crystal; system; functional; remark; a-axis relative permittivity between −1 and +1 MV/cm; a-axis polarisation induced by a field of 1 MV/cm [μC cm⁻²]; Wst (1 MV/cm, E ∥ a) [J/cm³]
anatase TiO2:Dy (2 Dy replacing Ti, 1 O vacancy, 16-formula-unit cell); lowest arrangement found, stress-free, space group Pm, the ideal anatase cell's axes a ≤ b, single domain at 0 K and fixed strain; LDA; "the same calculation in r2SCAN+rVV10 missed its lab check; the anatase cell is probably only metastable; functionals disagree on whether it's polar; the cell is polar, so this may be a frozen ferroelectric's response"; 62.4; 5.44; 2.26